- α-alumina (R-3c), O vacancy complexed with an O vacancy, in its lowest form at each charge: DFT-r2SCAN (remark: not checked against measurements) relaxation volume (charge 0) -2.0 Å³, slope of the formation energy with tensile biaxial strain in the (001) plane (charge 0) 66 meV/%, slope of the formation energy with tensile strain under uniaxial stress along [100] (charge 0, minimum over orientations) 0 meV/%, slope of the formation energy with tensile strain under uniaxial stress along [100] (charge 0, maximum over orientations) 42 meV/%
- freestanding (110)-oriented film of GeO2 in the α-PbO2 structure (Pbcn, 3 cation layers thick), indexed on a 4.3 × 5.3 × 4.8 Å cell, bare: r²SCAN on r²SCAN+rVV10 geometries (remark: not checked against measurements) surface energy (mean of both faces) 1.4 J/m², energy relative to the bulk rutile (P42/mnm) phase 594.2 meV per cation, energy of the crystal that it was cut from relative to the bulk rutile (P42/mnm) phase 108.8 meV per cation, magnitude of the difference between its faces' vacuum levels 0.00 eV